Compound; Case; Method; Remark; Hf-F separation at the saddle point (bond formed in the reaction) [Å]; N-H separation at the saddle point (bond formed in the reaction) [Å]; O-H separation at the saddle point (bond formed in the reaction) [Å]; Interatomic F-H distance in the activated complex (bond cleaved by the reaction) [Å]; Interatomic N-H distance in the activated complex (bond cleaved by the reaction) [Å]; O-Hf distance at the transition state, a bond that the reaction breaks, shorter of two [Å]
aminated m-HfO2(001) (3.8 bridging NH2/nm², 3.8 bridging OH/nm²); etch step *Hf + *OH + HF(g) + NH3(g) → *Hf-F + H2O(g) + NH3(g) (HF turning OH into H2O, with NH3 as the proton's relay), 1.06 nm^2 surface supercell; r²SCAN+rVV10; the surface is metastable, as it has a lower form; 2.06; 1.03; 1.24; 1.72; 1.28; 2.24